Calculated properties

According to r2SCAN+rVV10, BeGeN$_2$ in #33 has a V/N of 9.1 Å³ per atom. According to r2SCAN+rVV10, SiPN$_3$ in #4 has a density of 3.03 g/cm3, a decomposition energy ΔE$_d$ (compound minus competing phases) of 7 meV atom⁻¹ and a crystal binding energy relative to isolated atoms of 5.41 eV per atom.